| compound | case | theory | remark | lowest segregation energy, referenced to a substitutional site in bulk Cu (negative values favour segregation) [eV] |
|---|---|---|---|---|
| solute Pd at the Σ9 (111)/(-1-15) asymmetric grain boundary ([1-10] tilt axis) in fcc copper | area per solute atom of 1.00 nm² | r²SCAN | this method missed its lab check | -0.26 |